Calculated properties

Na4CsH5 (R-3m) | r2SCAN meta-GGA | volume: 16.8 A^3/atom
Mg6S5Se (C2/m) | vdW-DF2 | θ_D from the mean sound velocity: 502.5 K
Ru4CoPtAl6 (P4/mmm), -1% biaxial strain in the (001) plane | r2SCAN meta-GGA | lattice parameter a: 2.954 Å | c-axis lattice parameter: 17.83 Å | density: 8.755 g cm⁻³ | mean nearest-neighbour distance: 2.538 Å | minimum distance from Pt to its nearest neighbors: 2.659 Å | longest Pt bond length in the first coordination shell: 3.023 Å
Li2SiTe3 (Imm2) | MS-B86bl | electron effective mass: 0.34 m0
PdCuSbSeS (Cmc21) | DFT (PBEsol) | density of states within about 0.2 eV of the Fermi energy: 0.418 states/eV per atom
ordered Mg0.5Zn0.5O (Pmmn) | DFT (PBEsol) | volume: 9.5 A^3/atom
UCoGa5 (P4/mmm), +1% uniaxial strain along [001] | PET-OMat-S (machine-learned potential) (remark: without LO-TO splitting) | highest phonon wavenumber at q = 0 (without LO–TO splitting): 244 cm^-1
FeCu2Al4 (R3m), R3m order with 75% unlike pairs | r2SCAN meta-GGA | energy measured from that of the R-3m ordering with an unlike-pair fraction of 100%: 43.36 meV/atom
C6H4BCl3N2Se (C2/m) | DFT-LDA (remark: doubtful: it includes the strain energy of another functional's geometry) | ΔH_f: -0.30 eV atom⁻¹
CaNb2In4 (I4/mmm) | HSE06 hybrid DFT | density of states within about 0.2 eV of the Fermi energy: 0.352 states/eV per atom | Hill-averaged shear modulus G_H: 57.30 GPa | Hill Young's modulus E_H: 142.9 GPa | C11: 140.8 GPa | C12: 84.28 GPa | C13: 49.37 GPa
CdWN2 (P63/mmc), on the lattice of ZnWN2 | HSE06 hybrid DFT (remark: doubtful) | electron effective mass: 0.34 m0
N (P63/mmc), -2% biaxial strain in the (0001) plane | HSE06+D3 | lattice parameter a: 3.593 Å | density: 1.108 g cm⁻³ | mean nearest-neighbour distance: 1.102 Å | minimum distance from N to its nearest neighbors: 1.102 Å | longest N bond length in the first coordination shell: 1.102 Å; vs experiment: unstrained N (β, hexagonal, P63/mmc): a = 4.039, c = 6.67 Å (35 K); unstrained N2 (β, hexagonal, P63/mmc): density = 0.995 g/cm³ (X-ray)